Compound  Symmetry  System  Theory  Remark  Result
S<sub>6</sub>SnTiZr  No. 146  -  rev-vdW-DF2  doubtful: the gap is so narrow that the bands may be inverted  hole mass (harmonic mean over directions) 0.644 m_e
As<sub>2</sub>BaO<sub>8</sub>V  No. 12  (001) biaxial strain, ε<sub>∥</sub> = +1%, ε<sub>⊥</sub> = 0  HSE06  -  magnetic moment 0.08 μB per atom
InGeSb  R3m  -  PBEsol  -  formation energy 0.11 eV per atom
AlMn<sub>5</sub>Pb<sub>2</sub>  No. 139  -  r2SCAN  doubtful  elastic constant C44 41.24 GPa; Poisson's ratio (Hill average) 0.337; longitudinal speed of sound in a polycrystal 3.345 km/s; transverse speed of sound in a polycrystal 1.658 km/s; elastic Debye temperature 211.0 K
C<sub>2</sub>Mo<sub>2</sub>V  No. 166  -  PBEsol  -  volume 10.8 Å³ per atom
C<sub>10</sub>H<sub>10</sub>Cl<sub>2</sub>CdN<sub>6</sub>O<sub>2</sub>  No. 2  2 GPa  HSE06+BSE  -  binding energy of the lowest direct exciton 1.837 eV
InMg<sub>2</sub>Pt<sub>2</sub>Zn  No. 115  -  r²SCAN+D3(BJ)-ATM  -  density of states within about 0.2 eV of the Fermi level 0.393 states/eV per atom
In<sub>2</sub>Pt  No. 140  using the RhIn<sub>2</sub> cell parameters  SCAN+rVV10  -  density of states within about 0.4 eV of the Fermi level 0.433 states/eV per atom
PNO2F6  C2/m  -1% biaxial strain in the (001) plane  r2SCAN  -  computed band gap 3.99 eV
FeO<sub>6</sub>Ti<sub>3</sub>  No. 36  -  PBEsol+SOC  -  magnetic moment 0.20 μB per atom
ScAgHfSe4  Imma  -  MACE-MPA-0+D3(BJ) (machine-learned potential)  -  bulk modulus 63 GPa
CoTi<sub>2</sub>  No. 139  uniaxial [110] strain of +2.4%  r²SCAN-L  -  magnetic moment 0.15 μB per atom
Bi<sub>3</sub>InS<sub>6</sub>  No. 36  -  EV93  -  computed smallest direct gap 1.962 eV
GeSe2  I-42d  +1.6% biaxial strain in the (001) plane  LAK  -  volume 29.7 Å³ per atom
Mg<sub>2</sub>Ni<sub>3</sub>Si  No. 166  uniaxial [0001] strain of -1%  r2SCAN  -  mean transverse strain 0.264 %
IrMoRhW  No. 47  -  HSE06  -  formation energy -0.29 eV per atom